First-principles data

* ScCuO2 (space group P6_3/mmc, hexagonal), keeping the CuGaO2 lattice: DFT-PBE average nearest-neighbor distance 1.868 angstrom, mean bond length between the Sc site and its 6 nearest neighbours 2.048 angstrom
* ReMo2WSe8 (space group Pmm2, orthorhombic), keeping the WMo2ReS8 lattice: rev-vdW-DF2 average nearest-neighbor distance 2.504 angstrom, mean bond length between the Se site and its 3 nearest neighbours 2.511 angstrom
* Ta3Al5 (space group Pmmm), +4.5% shear strain between [010] and [001]: DFT (r2SCAN) average nearest-neighbor distance 2.750 angstrom, shortest bond length from Al to its first coordination sphere 2.721 angstrom, longest Al–neighbour distance in the first coordination sphere 3.061 angstrom
* VNbS4, sheet: DFT-PBE average nearest-neighbor distance 2.407 angstrom, thickness between the outermost atoms 3.100 angstrom, cell parameter a 3.279 angstrom, cell parameter along the b axis 5.663 angstrom, mean bond length between the V site and its 6 nearest neighbours 2.398 angstrom
* Ga2In2Se3Te, 2D sheet, biaxial strain ε∥ = +3%: DFT-PBEsol average nearest-neighbor distance 2.552 angstrom, thickness between the outermost atoms 5.200 angstrom, shortest bond length from Te to its first coordination sphere 2.653 angstrom, longest Te–neighbour distance in the first coordination sphere 2.814 angstrom
* Rb2NiTe2 (space group Immm), +1.5% shear strain between [100] and [010]: DFT-PBE average nearest-neighbor distance 3.011 angstrom, shortest bond length from Rb to its first coordination sphere 3.691 angstrom, longest Rb–neighbour distance in the first coordination sphere 4.701 angstrom
* Al7Co3Ti6 (space group Pmm2, orthorhombic), [100]–[010] shear strain: +2.4%: DFT-PBE average nearest-neighbor distance 2.647 angstrom, shortest bond length from Co to its first coordination sphere 2.538 angstrom, longest Co–neighbour distance in the first coordination sphere 2.806 angstrom
* Al2AsN (space group Cm, monoclinic), biaxially strained by +1% in the (010) plane, cell otherwise fixed: DFT (r2SCAN) average nearest-neighbor distance 2.063 angstrom, shortest bond length from N to its first coordination sphere 1.894 angstrom, longest N–neighbour distance in the first coordination sphere 2.077 angstrom
* ZnAg (space group P4/mmm, tetragonal), [110]–[001] shear strain: +1.5%: DFT-PBEsol average nearest-neighbor distance 2.679 angstrom, shortest bond length from Ag to its first coordination sphere 2.679 angstrom, longest Ag–neighbour distance in the first coordination sphere 2.718 angstrom
* Sn2CdGeO4 (space group Cm, monoclinic), keeping the ZnSn2GeO4 lattice: rev-vdW-DF2 average nearest-neighbor distance 2.106 angstrom, mean bond length between the Cd site and its 2 nearest neighbours 2.264 angstrom
* Sr2CoO2I2, sheet: DFT-PBEsol average nearest-neighbor distance 2.534 angstrom, thickness between the outermost atoms 6.543 angstrom, cell parameter a 4.031 angstrom, mean bond length between the Co site and its 4 nearest neighbours 2.016 angstrom
* Ti2ZrSe6, sheet: DFT-PBEsol average nearest-neighbor distance 2.549 angstrom, thickness between the outermost atoms 3.210 angstrom, cell parameter a 3.563 angstrom, cell parameter along the b axis 18.46 angstrom, mean bond length between the Ti site and its 6 nearest neighbours 2.549 angstrom
* ZnCdO2 (space group P4mm, tetragonal), keeping the CdSnO2 lattice: rev-vdW-DF2 average nearest-neighbor distance 2.061 angstrom, mean bond length between the Zn site and its 4 nearest neighbours 2.009 angstrom
* InGaAlN3 (space group P3m1), +3.6% uniaxial strain along [0001], other dimensions held: DFT-PBEsol average nearest-neighbor distance 1.994 angstrom, shortest bond length from N to its first coordination sphere 1.907 angstrom, longest N–neighbour distance in the first coordination sphere 2.230 angstrom
* TiBaO2S (space group Pmm2, orthorhombic), biaxially strained by -2.4% in the (010) plane, cell otherwise fixed: DFT-PBEsol average nearest-neighbor distance 2.146 angstrom, shortest bond length from Ba to its first coordination sphere 2.947 angstrom, longest Ba–neighbour distance in the first coordination sphere 3.061 angstrom
* TiSiC2 (space group P3m1, trigonal), uniaxial strain ∥ [1-100]: +4.5%, transverse dimensions constant: DFT (r2SCAN) average nearest-neighbor distance 1.956 angstrom, shortest bond length from Si to its first coordination sphere 1.902 angstrom, longest Si–neighbour distance in the first coordination sphere 2.009 angstrom